First-principles data

| crystal | case | functional | remark | result |
|---|---|---|---|---|
| shorted MIM capacitor with a wurtzite AlN(0001) dielectric and W(110) electrodes | 8 cation planes thick, bcc W strained to fit the film, abrupt single-domain model, polarized from bottom to top, with one N vacancy in the layer of cation plane 3 from the bottom, one per 42 Å², neutral cell, planes counted from the interface that the polarization points away from | r2SCAN+rVV10 | not checked against measurements | cation–anion polar displacement along the film normal in cation plane 1 0.50 angstrom; cation–anion polar displacement along the film normal in cation plane 2 0.50 angstrom; cation–anion polar displacement along the film normal in cation plane 4 0.62 angstrom; cation–anion polar displacement along the film normal in cation plane 5 0.62 angstrom; cation–anion polar displacement along the film normal in cation plane 6 0.62 angstrom; cation–anion polar displacement along the film normal in cation plane 7 0.62 angstrom |
| the reaction AlH(Cp)* → AlH* + (Cp)* on Al-terminated D023-ZrAl3(110) | - | optB88-vdW//rev-vdW-DF2 | the same calculation in rev-vdW-DF2 missed its lab check | activation energy from the adsorbed reactant 0.46 eV |
| fluorinated bixbyite In2O3(111), with 3.4 F per nm² | ligand transfer F* + AlCl(CH3)2 → Cl* + AlF(CH3)2, which hands Cl to a top In atom (originally bonded to 3 O and 3 F), 1.78 nm² cell | r2SCAN+rVV10 | the saddle may be that of another motion | r(Cl-In) at the TS, bond formed 2.59 angstrom; r(Al-F) at the TS, bond formed 1.70 angstrom; aluminum-chlorine distance in the transition-state geometry, for the bond that breaks 3.14 angstrom; F–In separation at the saddle point (shortest of 3 bonds broken in the reaction) 2.31 angstrom; F–In separation at the saddle point (longest of 3 bonds broken in the reaction) 4.80 angstrom; lower bound on the imaginary-mode wavenumber of the transition state 54 cm⁻¹ |
| glassy La₂Si₂O₇ | reaction Si-O + H2 → Si-H + H-O of one molecule with one Si-O bond, at a 1.61 Å scissile bond chosen as representative, where the attacked silicon has 4 O ligands and the leaving oxygen binds 1 Si and 2 La at 100° and 143° to the bond | rev-vdW-DF2 on r2SCAN+rVV10 geometries | barely checked against measurements; a learned potential made the glass; probably about 0.2 eV too low, to judge by coupled cluster on molecules; the search is unsure in glasses with a metal; includes the molecule's move from another atom, where it may react more easily; the attacked bond doesn't fully break | ETS − E(lowest state of the molecule beside the bond) 1.61 eV |
| amorphous In-Ga-Zn oxide (In:Ga:Zn = 1:1:4) | O atom (bonded to 1 In, 1 Ga and 2 Zn; 2.89 Å from the defect) at an O vacancy (charge 0; the missing O was bonded to 1 In, 1 Ga and 2 Zn; nearest metals Ga at 1.6 Å, Zn at 1.7 Å, In at 2.1 Å, Zn at 2.6 Å and Ga at 3.3 Å) | r2SCAN meta-GGA | not checked against measurements; a learned potential made the glass; with the core hole its sign may differ | initial-state oxygen 1s core-electron binding energy minus its mean value in the film without defects 0.23 eV; initial-state chemical shift of the O 1s XPS binding energy from the same atom's defect-free value -0.07 eV |
| monoclinic zirconia | defect pair of substitutional Ta on the Zr site and substitutional C on the O site (Ta_Zr–C_O), charge 0, spin 1/2, on the O site with 4 Zr at a mean 2.21 Å, about C1 symmetry, nucleus: C with 1 Ta at 2.04 Å and 3 Zr at 2.25 to 2.35 Å, part of the defect and with the most spin | PBEsol on HSE06 geometries | this charge is never the stable one | isotropic HFCC for ¹³C 31.9 MHz; ¹³C anisotropic hyperfine parameter b (A∥ = a + 2b) 51.7 MHz; spin density integrated over the atom's Voronoi cell 0.628 electrons |
| In-Ga-Zn oxide (amorphous, 2:3:1 metal atomic ratio) | O atom (bonded to 1 In and 2 Ga; to 2 In and 2 Ga without the defect; 2.22 Å from the defect) at an O vacancy holding two H (charge +2; as one H on metal and a hydroxyl; the missing O was bonded to 2 In and 2 Ga; nearest metals Ga at 1.9 Å, Ga at 2.4 Å, In at 2.5 Å, In at 3.0 Å and In at 3.4 Å) | r2SCAN meta-GGA | not checked against measurements; a learned potential made the glass; without the cell's charged background, about 0.2 eV higher per unit of positive charge; with the core hole its sign may differ | initial-state oxygen 1s core-electron binding energy minus its mean value in the film without defects 0.14 eV; initial-state chemical shift of the O 1s XPS binding energy from the same atom's defect-free value 0.61 eV |
| gallium nitride | defect pair of substitutional Ca on the Ga site and substitutional Al on the Ga site (Ca_Ga–Al_Ga), charge 0, spin 1/2, about C1 symmetry, nucleus: Al with 4 N at 1.84 to 1.91 Å, part of the defect, 5.34 Å from the atom with the most spin | HSE06 hybrid DFT | the isotropic part lacks core polarization | ²⁷Al Fermi contact coupling A_iso -0.31 MHz; ²⁷Al anisotropic hyperfine constant b (A∥ = a + 2b) 0.14 MHz |